Computed values

* two layers of pseudomorphic Cu on W(110): DFT-PBEsol (remark: the added element's arrangement is assumed) WF 4.31 eV